{"compound": "CaPtAs", "space_group": "P-6m2", "method": "vdW-DF2", "(ρλ)_c [10⁻¹⁶ Ω m²]": 20.69}
{"compound": "HfV2WN4", "space_group": "Pmm2", "method": "DFT (PBEsol)", "θ_D^el [K]": 654.5}
{"compound": "Pd3Cu5", "space_group": "Cmmm", "method": "DFT (PBEsol)", "calculated energy band gap [eV]": 0.00}
{"compound": "CoNi2InSb", "space_group": "P3m1", "method": "DFT (PBEsol)", "lowest ω_opt(Γ) (< 0 if imaginary) [cm⁻¹]": 80.25, "basal-plane ρ_e-ph at 300 K [μΩ·cm]": 12.14, "phonon-limited electrical resistivity ρ_c at 300 K [μΩ·cm]": 47.33, "λ_e-ph": 0.289, "electron mean free path at 300 K [nm]": 6.438}